Computed values

GaAlPSb (Pm) / DFT-PBEsol / ΔE vs. Pmm2 order: -0.781 meV atom⁻¹
Co2Cu3 (R-3m) / MEAM (force field) / V/N: 12 Å³ per atom
cubic Hg4SeTe3 (P-43m), -3.6% strain along [111], no Poisson relaxation / DFT-PBE / lowest ω_opt(Γ) (< 0 if imaginary): 10.55 cm^-1
HfPtS2Se2, isolated sheet, +3.2% in-plane biaxial strain / DFT (LDA) (remark: doubtful) / harmonic average of the effective mass of holes over crystal directions: 0.373 mₑ